First-principles data

crystal & symmetry & case & method & remark & result & measured \\
\hline
Co₃GaGe₂V₂W & Imm2 & - & r2SCAN & - & ΔEf -0.2 eV/atom & - \\
Br₁₂I₇IrLi₂O₁₄Y₁₄ & P1̄ & point defect Ca_Y & the study of a defect (r2SCAN, against HSE06's band edges, with one trapped carrier's self-interaction removed) & - & defect formation energy at mid-gap under the most favorable growth conditions -0.40 eV & - \\
Mo₈O₄₈Rb₈Sb₆TeW & P1 & (1 0 1̄) facet & r2SCAN & perhaps lowered by a distortion & specific surface energy 0.6 J/m2 & - \\
PdSe (palladium monoselenide) & P4₂/mbc & - & HSE06 & - & calculated band gap 0.9 eV & PdSe (P42/m): band gap = 0.2 eV (thermal gap) \\
CuO₅V₂ & Pmmn & - & r2SCAN & - & highest magnetic moment on any atom 0.38 μB; net magnetization 0.00 T; energy gain of the FM state over the most stable alternative spin configuration -11 meV per magnetic atom & - \\
Sr₂SnO₄ (distrontium stannate) & Pbam & (1 1 1) facet & r2SCAN & - & valence band maximum below the vacuum level 4.1 eV & - \\
C₆NaY₁₁ & Cm & - & r2SCAN & - & elongation of the Wulff shape 1.01; flatness of the Wulff construction 1.46; area fraction of the dominant facet family in the Wulff shape 34 %; ⟨γ⟩_Wulff 0.93 J/m2; 5 nm particle formation energy -0.124 eV/atom; sphericity of the Wulff shape 0.87 & - \\
GdHf6TaO16 & P1 & - & r2SCAN & - & shear modulus G 75 GPa; Young's modulus (Y) 192 GPa & - \\
PRa₂ & R3̄m & (101̄7) facet & r2SCAN+D4 & - & workfunction 2.1 eV & - \\
NaBaHfSbO6 & P21/m & - & HSE06 & - & calculated direct band gap 5.38 eV; density 6.95 g cm⁻³; energy relative to competing phases 19 meV atom⁻¹ & - \\
CsIr₄Si₄Th & P4/mmm & - & r2SCAN & - & V/N 21 Å^3/atom & - \\
N₃PaSr₂ & C2/m & - & HSE06 & - & calculated direct band gap 2.44 eV; calculated fundamental gap including spin–orbit effects 2.19 eV & - \\
HfZrO4 & P21/c & - & r2SCAN & - & bulk modulus K 217 GPa & - \\
S₆Ta₂W & Cm & - & r2SCAN & - & magnetic moment per atom 0.0 Bohr magnetons per atom & - \\
As₁₂TcW₅ & P1̄ & (0 0 1) facet & RPBE & - & H adsorption energy (RPBE) -0.11 eV; ΔE_OH* (RPBE) 0.26 eV & - \\
Ba₂NNb₂O₅ & Pm & - & r2SCAN & - & surface energy for the energetically favored orientation and termination 0.48 J/m2 & - \\
Bi₄CsGaTa₉W₄ & Pmmm & - & r2SCAN, from the Fermi surface & - & mean plasma frequency 1.82 eV & - \\
C₃N₃Y₂Zr₄ & P3̄m1 & - & r2SCAN & - & V/N 13 Å^3/atom & - \\
rocksalt scandium monophosphide & Fm3̄m & - & r2SCAN & - & magnetic moment per atom 0.0 Bohr magnetons per atom & - \\
AlNaTe₄Zn₂ & I4̄ & - & r2SCAN & - & shear modulus G 14 GPa; Young's modulus (Y) 37 GPa & - \\
Ru₂TaZr & Fm3̄m & (3 3 1) facet & r2SCAN & - & specific surface energy 2.2 J/m2 & - \\
BaN₅ReW₃ & P4mm & - & r2SCAN+rVV10 & - & V/N 13 Å^3/atom & - \\
Ag2CrGe8Te11 & P1 & - & r2SCAN & - & ΔEf -0.1 eV/atom & - \\
N₂NaSc₆ & P3̄m1 & - & r2SCAN & - & V/N 19 Å^3/atom & - \\
Rh₂Te₂Y₇ & Imm2 & - & r2SCAN & - & bulk modulus K 65 GPa & - \\
RbLa3Hf4Sb2Te2O24 & P-3 & - & r2SCAN & - & density 6.39 g cm⁻³; energy relative to competing phases 53 meV atom⁻¹; cohesive energy 5.93 eV/atom & - \\
AgF (argentous fluoride) & P6₃/mmc & - & r2SCAN+rVV10 & - & magnetic moment per atom 0.0 Bohr magnetons per atom & - \\
Mg₄O₅Zn & I4/m & - & HSE06 with spin-orbit coupling where it matters, at 300 K & - & n-type DOS effective mass md* at the HSE06 level 0.35 m_e & - \\
CsRu₃Sc₃SnY & I4̄m2 & - & r2SCAN & - & V/N 24 Å^3/atom & - \\
CuGeNi₁₆PSeSn₃Te & Imm2 & - & r2SCAN & - & magnetic moment per atom 0.0 Bohr magnetons per atom & - \\
Ca₈I₂₄LiNa₃Rb₄ & Cm & - & r2SCAN+rVV10 & - & density 3.68 g cm⁻³; cohesive energy 3.25 eV/atom & - \\
BInO₄Zn & Pnma & - & r2SCAN+rVV10 & - & V/N 11 Å^3/atom & - \\